Simulation summary

| Formula | Space group | Theory | Remark | Result |
|---|---|---|---|---|
| BiSb₃Te₄Br₄ | Cm, No. 8 | HSE06+D3(BJ) | - | directionally averaged hole effective mass (harmonic mean) 0.758 m_0; polycrystalline shear modulus in the Voigt-Reuss-Hill approximation 10.50 GPa; Young's modulus E in the Hill approximation 27.36 GPa; maximum zone-centre vibrational frequency of the computational cell 191.5 cm-1; ΔH_mix relative to SbTeBr (P21/m) and BiTeBr (P21/m) -0.633 meV per atom; polycrystalline Poisson's ratio ν (Hill average) 0.302 |
| lithium yttrium telluride LiYTe₂ | P3m1, No. 156 | GGA-PBEsol | - | directionally averaged hole effective mass (harmonic mean) 0.329 m_0; polycrystalline shear modulus in the Voigt-Reuss-Hill approximation 7.81 GPa; Young's modulus E in the Hill approximation 21.61 GPa; single-crystal elastic constant C11 61.20 GPa; single-crystal elastic constant C12 19.83 GPa |
| Sr₆Te₂S₃Se | C2, No. 5 | GGA-PBEsol | - | directionally averaged hole effective mass (harmonic mean) 0.443 m_0; polycrystalline shear modulus in the Voigt-Reuss-Hill approximation 28.06 GPa; Young's modulus E in the Hill approximation 69.42 GPa; maximum zone-centre vibrational frequency of the computational cell 224.7 cm-1; ΔH_mix relative to Sr₆S₅Se (C2/m) and Sr₆Te₅Se (C2/m) 37.20 meV per atom; polycrystalline Poisson's ratio ν (Hill average) 0.237 |
| magnesium tantalum niobium nitride Mg₄TaNbN₆ | C2, No. 5 | r²SCAN | - | directionally averaged hole effective mass (harmonic mean) 0.639 m_0; maximum zone-centre vibrational frequency of the computational cell 807.4 cm-1; ΔH_mix relative to Mg₂TaN₃ (C2/c) and Mg₂NbN₃ (C2/c) 0.159 meV per atom |
| beryllium cadmium telluride Be₄CdTe₅ | I4̄m2, No. 119 | r²SCAN | - | directionally averaged hole effective mass (harmonic mean) 0.343 m_0 |
| Cd2ZnO3 | Cc | r2SCAN+D4 | doubtful: the gap is so narrow that the bands may be inverted | directionally averaged hole effective mass (harmonic mean) 0.170 m_0 |
| potassium sodium lithium sulfide K₂NaLiS₂ | P4̄m2, No. 115 | r²SCAN | doubtful | directionally averaged hole effective mass (harmonic mean) 1.441 m_0 |
| calcium magnesium hafnium oxide CaMgHf₂O₆ | Imm2, No. 44 | GGA-PBEsol | - | directionally averaged hole effective mass (harmonic mean) 1.002 m_0; polycrystalline shear modulus in the Voigt-Reuss-Hill approximation 89.71 GPa; Young's modulus E in the Hill approximation 230.2 GPa; polycrystalline Poisson's ratio ν (Hill average) 0.283; longitudinal wave speed cL in a polycrystal 6.473 km s⁻¹ |
| indium gallium phosphide InGa₄P₅ | Imm2, No. 44 | HSEsol | - | directionally averaged hole effective mass (harmonic mean) 0.264 m_0 |
| Sr4ZnCdBi4 | Cm | HISS | - | directionally averaged hole effective mass (harmonic mean) 0.197 m_0; ΔH_mix relative to Sr₂CdBi₂ (Cmc21) and Sr₂ZnBi₂ (Cmc21) 2.364 meV per atom |
| strontium scandium oxide Sr₂Sc₂O₅ | P4/mmm, No. 123 | GGA-PBEsol | doubtful | directionally averaged hole effective mass (harmonic mean) 1.133 m_0 |
| BaSrNb4O12 | P2/m | GGA-PBEsol | doubtful | directionally averaged hole effective mass (harmonic mean) 1.739 m_0 |
| Cd₄SnSiO₈ | F4̄3m, No. 216 | optB86b-vdW | doubtful | directionally averaged hole effective mass (harmonic mean) 1.345 m_0 |
| AgCuAl2O4 | P-6m2 | LDA+U | doubtful | directionally averaged hole effective mass (harmonic mean) 1.585 m_0 |
| CdHgZn₂TeSe₃ | Cm, No. 8 | GGA-PBEsol | doubtful: the gap is so narrow that the bands may be inverted | directionally averaged hole effective mass (harmonic mean) 0.078 m_0 |
| magnesium zinc cadmium selenide MgZn₅CdSe₇ | Cm, No. 8 | r²SCAN | - | directionally averaged hole effective mass (harmonic mean) 0.372 m_0 |
| Hf3S5Te | R3 | MN12-L | - | directionally averaged hole effective mass (harmonic mean) 0.476 m_0 |
| RbGeSbI6 | P312 | GGA-PBEsol | - | directionally averaged hole effective mass (harmonic mean) 3.796 m_0; polycrystalline shear modulus in the Voigt-Reuss-Hill approximation 3.29 GPa; Young's modulus E in the Hill approximation 8.77 GPa; single-crystal elastic constant C11 20.10 GPa; single-crystal elastic constant C12 11.14 GPa |
| IrSiS | P2₁/c, No. 14 | GGA-PBEsol | - | directionally averaged hole effective mass (harmonic mean) 0.445 m_0; polycrystalline shear modulus in the Voigt-Reuss-Hill approximation 100.3 GPa; Young's modulus E in the Hill approximation 252.9 GPa; polycrystalline Poisson's ratio ν (Hill average) 0.261; longitudinal wave speed cL in a polycrystal 5.887 km s⁻¹ |
| Zn₅SeTe₄ | I4̄, No. 82 | LDA | - | directionally averaged hole effective mass (harmonic mean) 0.175 m_0 |
| TeSeO4 | Pmc21 | rVV10 | - | directionally averaged hole effective mass (harmonic mean) 3.443 m_0; maximum zone-centre vibrational frequency of the computational cell 811.2 cm-1 |
| Be₂Cd₂SeTe₃ | Fmm2, No. 42 | MVS | - | directionally averaged hole effective mass (harmonic mean) 0.367 m_0 |
| Cu₂Ga₂SeS₃ | C2, No. 5 | GGA-PBEsol | - | directionally averaged hole effective mass (harmonic mean) 0.277 m_0; polycrystalline shear modulus in the Voigt-Reuss-Hill approximation 36.18 GPa; Young's modulus E in the Hill approximation 94.79 GPa; maximum zone-centre vibrational frequency of the computational cell 345.7 cm-1; ΔH_mix relative to CuGaSe₂ (I4̄2d) and CuGaS₂ (I4̄2d) 4.484 meV per atom; polycrystalline Poisson's ratio ν (Hill average) 0.310 |
| half-Heusler TaFeSb | F-43m | r²SCAN | - | directionally averaged hole effective mass (harmonic mean) 0.918 m_0 |
| magnesium zinc hafnium oxide MgZnHfO₄ | Cm, No. 8 | r²SCAN | - | directionally averaged hole effective mass (harmonic mean) 1.136 m_0; maximum zone-centre vibrational frequency of the computational cell 736.8 cm-1; ΔH_mix relative to Zn₂HfO₄ (C2/m) and Mg₂HfO₄ (C2/m) 4.516 meV per atom |
| ZnAlPS | R3m | PBEsol+U | - | directionally averaged hole effective mass (harmonic mean) 0.367 m_0 |
| rubidium cesium platinum carbide RbCsPtC₂ | P3m1, No. 156 | TM | doubtful | directionally averaged hole effective mass (harmonic mean) 0.364 m_0 |
| Zn₆S₂Te₃Se | P1, No. 1 | r²SCAN | - | directionally averaged hole effective mass (harmonic mean) 0.324 m_0; maximum zone-centre vibrational frequency of the computational cell 300.0 cm-1; ΔH_mix relative to Zn₃SSe₂ (Cc) and Zn₃STe₂ (Cc) 7.964 meV per atom |
| La₂AgP₂O | C2/m, No. 12 | r²SCAN | - | directionally averaged hole effective mass (harmonic mean) 0.611 m_0 |
| Ag₂SiS₃ | C2/c, No. 15 | r²SCAN | doubtful | directionally averaged hole effective mass (harmonic mean) 1.613 m_0 |
| ScHOSe | P2₁/m, No. 11 | GGA-PBEsol | - | directionally averaged hole effective mass (harmonic mean) 0.615 m_0; polycrystalline shear modulus in the Voigt-Reuss-Hill approximation 29.13 GPa; Young's modulus E in the Hill approximation 77.66 GPa; polycrystalline Poisson's ratio ν (Hill average) 0.333; longitudinal wave speed cL in a polycrystal 5.264 km s⁻¹ |
| cesium indium chloride Cs₂InCl₅ | I4mm, No. 107 | AM05 | doubtful | directionally averaged hole effective mass (harmonic mean) 3.308 m_0 |